harmonic transition-state theory on RPBE//rev-vdW-DF2 predicts that the elementary step Ti(C6H6)2* → Ti(C6H6)* + C6H6* on the Si-terminated C54-TiSi2(111) slab bearing 13.2 H per nm² (in-plane cell area 1.82 nm²) (remark: the layer has a lower arrangement that the search missed; the surface itself rearranges; counts from the reactant's rearranged layer; the search may have missed a lower arrangement of the layer; may include a further rebuilding of the surface; any barrier to entering the layer is left out; DFT didn't follow the whole path; the saddle is mainly another motion than the bond's breaking; may be too fast, as any rise to the separated fragments isn't counted) has a log10 of the unblocked reaction probability per gas-surface encounter at 300 °C (no blocking by the layer) of -19.3.

HSE06 hybrid DFT gives Ca on Al's site next to Y on Al's site in alpha-Al2O3 [R-3c] (charge 0, spin 1/2, about C1 symmetry, nucleus: Al with 6 O at 1.85 to 1.98 Å, 1.87 Å from the atom with the most spin) (remark: the isotropic part lacks core polarization) a smallest-magnitude principal value of the ²⁷Al hyperfine tensor of -14.4 MHz, a principal ²⁷Al hyperfine coupling of second-largest magnitude of -16.5 MHz and a largest-magnitude principal component of A(²⁷Al) of -17.2 MHz.

RPBE gives a N-for-Se substitution complexed with an O-for-Se substitution in 2H-WSe2 (2H polytype, at the measured lattice, charge -1, C3v symmetry, local vibrational mode: the highest of 5, shared by the defect's N and O) a harmonic wavenumber of 677 1/cm.

r²SCAN+rVV10 gives a lone Ir ad-atom on Al(110) (remark: the adatom is metastable, as it's lower once it enters or rearranges the surface) an energy change on exchange with a surface atom of -0.756 eV.

r2SCAN meta-GGA predicts that tetragonal Al3 Nb1 [I4/mmm, No. 139] (D022, uniaxial [001] tension under a fixed hydrostatic tension of 2 GPa, all other stress components relaxed, stress and strain taken as increments from the hydrostatic state) has an interatomic distance of the most elongated Nb-Al neighbor pair at 0% strain in tension of 2.889 Å, an interatomic distance of the most elongated Nb-Al neighbor pair at 1% strain in tension of 2.904 Å, an interatomic distance of the most elongated Nb-Al neighbor pair at 2.5% strain in tension of 2.926 Å, an interatomic distance of the most elongated Nb-Al neighbor pair at 5% strain in tension of 2.964 Å, an interatomic distance of the most elongated Nb-Al neighbor pair at 7.5% strain in tension of 3.004 Å and an interatomic distance of the most elongated Nb-Al neighbor pair at 10% strain in tension of 3.044 Å.

PBEsol on HSE06 geometries predicts that a La-for-Hf substitution complexed with an Y-for-Hf substitution in hafnon (HfSiO4) (charge 0, spin 1, about C1 symmetry, nucleus: O with 1 Si at 1.62 Å, 1 Hf at 2.15 Å and 1 Y at 2.60 Å, 6.67 Å from the atom with the most spin) (remark: the defect's images may have set the spin's place) has a ¹⁷O Fermi contact term of -6.99 MHz, a ¹⁷O dipolar hyperfine coupling T (A∥ = a_iso + 2T) of -24.8 MHz, a ¹⁷O quadrupole coupling constant of -4.68 MHz and an atomic spin population (Voronoi partitioning) of 0.314 electrons.

harmonic transition-state theory on optB88-vdW//rev-vdW-DF2 predicts that the reaction CH3C(CH2)NH2* → CH3C(CH)NH2* + H* on Al/Cu-terminated θ-CuAl2(101) (remark: the same calculation in rev-vdW-DF2 missed its lab check on barriers) has a lg(k_fwd/s⁻¹) at 200 °C of 1.7, a lg(k_fwd/s⁻¹) at 300 °C of 3.7, a lg(k_fwd/s⁻¹) at 400 °C of 5.2, a log10 of the site-normalized backward rate constant in s⁻¹ at unit coverages, 300 °C of 3.4 and a log10 of the reactive sticking probability at 300 °C of -5.0.

HSE06 hybrid DFT gives an N atom (bonded to 3 Si at 1.72 to 1.84 Å; 5.0 Å from the defect's centre; 2.9 Å into the amorphous Si3N4 from the other interface) at an N vacancy (charge +1; 4.2 Å into the amorphous Si3N4 from the interface) in a stack of Si3N4 on Si(111) (remark: one small model of the interface; atoms move off their sites) a q_IAO(N) in the ground state of -1.07 e.

harmonic transition-state theory on RPBE//rev-vdW-DF2 gives the reaction H2* → 2 H* on Ru/Si-terminated CsCl-type RuSi(110) precovered with 8.2 Cl per nm² (in-plane cell area 0.97 nm²) (remark: the surface itself rearranges; the layer rearranges into a lower form than its reference; the layer has a lower arrangement that the search missed; the search may have missed a lower arrangement of the layer) a log10 of the site-normalized backward rate constant in s⁻¹ at unit coverages, 300 °C of 10.2.

r2SCAN meta-GGA gives an O atom (bonded to 1 In and 2 Ga; 2.62 Å from the defect) at interstitial H (charge +1; as a hydroxyl; nearest metals Ga at 2.4 Å, Ga at 2.5 Å, Ga at 2.5 Å, Ga at 2.6 Å and In at 3.2 Å) in non-crystalline In-Ga oxide of metal composition In:Ga = 1:1 (remark: not checked against measurements; a learned potential made the glass; without the cell's charged background, about 0.2 eV higher per unit of positive charge; with the core hole its sign may differ) an initial-state contribution to the O 1s binding energy shift from the average over O atoms in the defect-free film of -0.12 eV and a ΔE_B(O 1s, initial state) with respect to the same site in the defect-free cell of 0.11 eV.

r²SCAN on HSE06 geometries predicts that an Al-for-Hf substitution complexed with a Ta-for-Hf substitution in Hf1 O4 Zr1 [Pc, No. 7] (polar orthorhombic phase, Hf and Zr in alternate (001) planes, charge -1, spin 1/2, about C1 symmetry, nucleus: O with 1 Al at 2.05 Å, 2 Zr at 2.15 to 2.31 Å and 1 Ta at 2.26 Å, 2.26 Å from the atom with the most spin) (remark: in a test radical the isotropic part was over 25% off the all-electron value) has a ¹⁷O Fermi contact term of -4.01 MHz and a ¹⁷O dipolar hyperfine coupling T (A∥ = a_iso + 2T) of -3.95 MHz.

r2SCAN meta-GGA gives an As-for-N substitution complexed with a Li-for-Ga substitution in Ga1 N1 (most stable geometry for each charge state) (remark: not checked against measurements) a lowest principal elastic dipole moment at charge -2 and E_F = E_v (positive sign: defect expands the lattice) of 18.3 eV, a middle eigenvalue of the elastic dipole tensor, charge state -2, E_F at the valence band maximum (positive for lattice expansion) of 18.3 eV and a largest elastic dipole eigenvalue at charge -2, Fermi energy at the valence-band maximum (positive if the lattice expands) of 21.4 eV.

r²SCAN+rVV10 gives a surface Ge atom (bonded to 3 Ge, and to I of the adsorbate; 0.6 Å below the adsorbate-free surface's top heavy atom; one of 3 alike) beside intact adsorbed HfI4 on bare Ge(100) in the p(2×2) buckled-dimer reconstruction (adsorbed at a surface density of 0.78 × 10¹⁴ per cm²) a d_min(Ge–Ge) of 2.46 Å, a longest Ge-Ge bond distance of 2.57 Å and a Ge–I(ads) bond length of 2.92 Å.

DLPNO-CCSD(T)/CBS//B3LYP-D4 plus ωB97M-V/SMD solvation predicts that Ge–Si bond cleavage in GeH3-SiH3 (a cluster model of SiGe) by aqueous F⁻ in the presence of NH4⁺ (alternative to the most favorable pathway found, direct with no intermediate adduct, 3 additional explicit H₂O, 1 M preformed etchant complex) (remark: this method missed its lab check; rough, as a constrained structure stands in for a saddle; ωB97M-V's barriers for Ge and SiGe are far above those from measured etch rates) has a Gibbs energy of activation at 25 °C taken as the largest increase from the reactants or any preceding minimum of 188.3 kJ/mol.

DFT-LDA gives lanthanum-doped HfO2 in the polar Pca2_1 phase, La on 6.25% of cation sites with compensating V_O on 1.56% of O sites ((001) epitaxial film, 0% biaxial strain, alloy modeled by one Hf30La2O63 SQS) (remark: not checked against measurements) a calculated E_gap (counting any defect levels) of 3.47 eV.

PBEsol on HSE06 geometries predicts that an Ir-for-Si substitution in 4H-SiC (4H, charge state -2, S = 3/2, hexagonal Si site, approximately C_3v symmetry) has a sum of C atomic spin populations of 1.25 electrons, a sum of Ir atomic spin populations of 1.02 electrons and a sum of Si atomic spin populations of 0.73 electrons.

HSE06 hybrid DFT predicts that a Mg-for-Al substitution complexed with a Si-for-Al substitution in Al1 N1 (charge +1, spin 1/2, about C1 symmetry, nucleus: N with 3 Al at 1.90 to 1.91 Å and 1 Mg at 2.24 Å, with the most spin) has an atomic p spin population ρ_p (PAW sphere) of 0.432 electrons.

HSE06 hybrid DFT predicts that a Cl-for-S substitution in B1 PbS (Δμ_i = 0 for all elements, relative to the elemental phases) (remark: not checked against measurements) has a defect formation energy E^f for a mid-gap Fermi level of -0.72 eV, a favored charge state for the Fermi level at the gap center of 1 e and a formation energy in the +1 charge state with the Fermi level at the valence band maximum of -1.12 eV.

r²SCAN+rVV10 gives wurtzite-structure ZnO with 8.33% of its cation sites occupied by Ca (film orientation (0001), 0% biaxial strain, single quasi-random Zn44Ca4O48 supercell, lowest unconstrained path located for switching 48 formula units) (remark: not checked against measurements) a polarization switching barrier of 59.1 meV per formula unit.

r²SCAN+rVV10 gives the band of the bend of CH bonded to two C and Hf (mixed with the C-C stretch of CH bonded to two C and Hf; antisymmetric deformation of CH3 bonded to N; the highest in wavenumber of 6 such; 2 modes per cell) at the reacting site after the step HfCp(NMe2)3 → Hf(C5H5)(NMe2)2* + NMe2* on bare buckled-dimer Si(100)-p(2×2) surface (in-plane cell area of 1.2 nm²) (remark: the product may have lower forms) a harmonic vibrational frequency of the band's lowest mode of 1453 1/cm and a maximum harmonic wavenumber among the band's modes of 1469 1/cm.

ωB97M-V//r²SCAN+rVV10 gives the ligand transfer F* + BBr3 → Br* + BFBr2, which hands Br to a top Zn atom (originally bonded to 5 F) on ZnF2(110) (1.65 nm² cell) (remark: r2SCAN+rVV10 missed its lab check on barriers; a higher saddle may lie on the way; a lower path may exist) an activation energy from the adsorbed state of 0.34 eV, an energy of the TS referenced to the separated reactants of -1.18 eV and a barrier for the reverse step, starting from the adsorbed products of 0.14 eV.

HSE06 ΔSCF on r²SCAN geometries predicts that an O atom (neighbours Ga at 1.88 Å (which has 4 O), In at 2.07 Å (4 O), Zn at 2.09 Å (4 O), Ga at 2.11 Å (5 O); 2.47 Å from the defect) at an O vacancy (charge +2; the missing O was bonded to 2 In, 1 Ga and 1 Zn; nearest metals Ga at 2.1 Å, In at 2.3 Å, Zn at 2.6 Å, In at 3.1 Å and Zn at 3.3 Å) in amorphous In-Ga-Zn-O (In:Ga:Zn = 1:2:1) (remark: not checked against measurements; a learned potential made the glass; without the cell's charged background, about 0.2 eV higher per unit of positive charge) has an O 1s core-level shift (CLS) from the mean O binding energy in the pristine film of 0.88 eV.

HSE06 hybrid DFT predicts that diffusion of interstitial Be in zircon (ZrSiO4) (path: the lowest for long-range travel along one line, charge +2) (remark: not checked against measurements) has a migration energy of 0.36 eV, a pressure derivative of the migration barrier, dE_m/dP of 0.7 Å3, a strain derivative of the migration barrier for biaxial strain in the (001) plane (tensile positive) of -30 meV/%, a lower limit over orientations of the slope of hopping barrier versus tensile strain, uniaxial loading along [100] of -17 meV/% and an upper limit over orientations of the slope of hopping barrier versus tensile strain, uniaxial loading along [100] of -11 meV/%.

optB88-vdW//rev-vdW-DF2 gives cyclo[CCHCHCHCHCH] adsorbed on Si-terminated Mo3Si(110) precovered with 17.7 Si per nm² (in-plane cell area 1.35 nm²) (remark: the same calculation in rev-vdW-DF2 missed its lab check on clean surfaces; the surface itself rearranges; the search may have missed a lower arrangement of the layer) a formation energy (reference species: CH4(g), H2(g)) of 5.90 eV and a change in adsorption energy relative to the clean surface (positive = weaker binding) of -0.17 eV.

BEEF-vdW on rescaled rev-vdW-DF2 geometries predicts that Ag in place of one Si atom in the top plane of the Si/Ti-terminated TiSi(210) surface (axes b < c < a) (remark: the same calculation in rev-vdW-DF2 missed its lab check on pure metals) has an energy to replace one silicon atom with silver using the elemental solids as reservoirs of 2.04 eV and a segregation energy E_seg with respect to the same type of site at a depth of 5.0 Å (negative if this site is favoured) of -0.69 eV.

r²SCAN+rVV10 predicts that Pca2₁ ZrO2:C (1.56% anion-site substitution, 1.56% of O sites vacant for charge compensation) (relaxed lattice, Zr32CO62 simulation cell) has a mass density of 5.980 g/cm3 and an effective polar phonon frequency of 292 1/cm.

DFT-LDA predicts that perovskite-type SrTiO3 in which barium replaces 2 of the strontium atoms and hafnium replaces 2 of the titanium atoms in 8 formula units (a single unstressed quasirandom cell of Cc symmetry, pseudocubic lattice parameters a ≤ b ≤ c) (remark: the same calculation in r2SCAN+rVV10 missed its lab check; the cell is polar, so this may be a frozen ferroelectric's response; omits the quantum motion that keeps real SrTiO3 non-polar) has an a-axis soft-mode frequency of 95 1/cm, a soft-mode frequency along the b axis of 95 1/cm, a c-axis soft-mode frequency of 86 1/cm, a soft-mode fraction of the ionic dielectric tensor component ε_ion,aa of 0.09, a soft-mode share of the b-axis lattice permittivity of 0.09 and a soft-mode fraction of the ionic dielectric tensor component ε_ion,cc of 0.11.

rev-vdW-DF2 gives an N,N'-dimethylacetamidinate (Me-amd) adlayer on Al/Ru-terminated RuAl(110) (1.77 nm² cell, Me-amd: N,N'-dimethylacetamidinate) (remark: not checked against measurements; a forced packing, past saturation) a mean formation energy per adsorbate at 3.9 per nm², referenced to CH4(g), NH3(g) and H2(g) of 3.45 eV.

r²SCAN+rVV10//rev-vdW-DF2 predicts that SiH2Cl2 adsorbed on Si-terminated MnP-type RhSi(011) (axes b < a < c) precovered with 8.8 Cl per nm² (1.58 nm² cell) (remark: the same calculation in rev-vdW-DF2 missed its lab check on clean surfaces; an adsorbed state may be short-lived) has a change in adsorption energy relative to the clean surface (positive = weaker binding) of 0.17 eV.

RPBE on rescaled rev-vdW-DF2 geometries predicts that interstitial N in the subsurface of Al-terminated NiAl(100) (N coverage 4.5 atoms/nm² (3 per cell), most weakly bound atom at its most stable site 2.15–4.3 Å below the surface, the rest staying adsorbed) (remark: the same calculation in rev-vdW-DF2 missed its lab check on pure metals) has an energy relative to the N adatom of 2.43 eV.

r²SCAN ΔSCF on r²SCAN+rVV10 geometries predicts that an N atom (bonded to 2 C and Si) of intact adsorbed SiMe2(NMe2)2 on clean, dimerized Si0.5Ge0.5(100) with p(2x2) dimer buckling (adsorbed at a surface density of 0.82 × 10¹⁴ per cm²) (remark: not checked against measurements; one random arrangement of the alloy; at best metastable, as a reacted form is lower) has a N 1s binding energy shift relative to N bonded to 2 C and one Si in gas-phase SiMe2(NMe2)2 of 0.87 eV, a N 1s BE shift (initial-state only, vs. N bound to 2 C and Si in (Me2N)2SiMe2 gas) of 2.08 eV and a final-state contribution to the N 1s binding-energy shift relative to N bonded to 2 C and Si in gas-phase SiMe2(NMe2)2 of -1.21 eV.

RPBE on rescaled r²SCAN geometries predicts that the Ti-Cl pair (Ti on Mo's site and Cl on Mo's site) in Mo [Im-3m] (108-site supercell) (remark: not checked against measurements; only an order of magnitude, with no vibrational entropy) has a log₁₀ K_eq for the pairing reaction X + Y ⇌ XY at 100 °C (dilute limit, concentrations normalized per host atom) of 2.6 and a log₁₀ K_eq for the pairing reaction X + Y ⇌ XY at 400 °C (dilute limit, concentrations normalized per host atom) of 1.7.